{"formula": "monoclinic V2F7", "sg": "No. 4", "xc": "r²SCAN+U", "total magnetic moment per atom [Bohr magnetons per atom]": 0.00}
{"formula": "orthorhombic Sc2AuAl3", "sg": "No. 25", "xc": "r2SCAN", "ρλ product along the least favorable axis [×10⁻¹⁶ Ω m²]": 23.8}